Simulation summary

crystal  space group  method  result
ScIrGa  P-62m  r2SCAN  σ_abs/V for a small spherical nanoparticle in water at λ = 400–700 nm 14 μm²/μm³; σ_abs/V for a small spherical nanoparticle in water at λ = 700–1350 nm 5.4 μm²/μm³
C7H7NO3  P-1  r²SCAN+rVV10  elastic constant C44 3.8 GPa; elastic constant C55 9.4 GPa; elastic constant C66 3.6 GPa; elastic constant C14 -2.2 GPa; elastic constant C15 5.3 GPa; elastic constant C16 -3.7 GPa
AgCdGaF6  P-31c  r2SCAN  m_e* (∥ ab) 0.48 m₀; electron effective mass along [001] 0.54 m₀
Gd4Al4O11  Pm  r2SCAN  average Bader volume of Gd 14.1 Å^3; average Bader volume of Al 4.9 Å^3; average Bader volume of O 11.8 Å^3
C8H12Cl2N2O2  P-1  r²SCAN+rVV10  calculated VBM–CBM gap 4.0 eV
Rb3Bi2Br3Cl6  P321  r²SCAN+rVV10  avg. Bader charge (Rb) 0.90 e; avg. Bader charge (Bi) 1.64 e; avg. Bader charge (Br) -0.68 e; avg. Bader charge (Cl) -0.65 e
Th2ScB6C3  P6/mmm  r2SCAN  average Bader volume of Th 18.8 Å^3; average Bader volume of Sc 10.0 Å^3; average Bader volume of B 8.1 Å^3; average Bader volume of C 13.3 Å^3
Mn4Co3Ni  I4/mmm  r2SCAN  heat of formation -0.2 eV atom⁻¹
Cs2NpIr3O12  R-3m  r2SCAN  avg. Bader charge (Cs) 0.92 e; avg. Bader charge (Np) 2.81 e; avg. Bader charge (Ir) 2.22 e; avg. Bader charge (O) -0.94 e
Ra3YbNb2O9  P-3m1  r2SCAN  modulus of the Yb atomic spin moment with SO coupling 0.25 Bohr magnetons; total spin magnetization with SOC 0.02 μB per formula unit
Ta4Ir5  I4/mmm  r2SCAN  reflectivity (450 nm) 54 %; reflectivity (550 nm) 55 %; reflectivity (633 nm) 54 %; reflectivity (650 nm) 53 %
CoIr5  Amm2  r2SCAN  n(Co 3d) per atom summed over filled states 7.6; E_F-referenced center of mass of the occupied Co 3d partial DOS -2.95 eV; n(Ir 5d) per atom summed over filled states 7.9; E_F-referenced center of mass of the occupied Ir 5d partial DOS -4.04 eV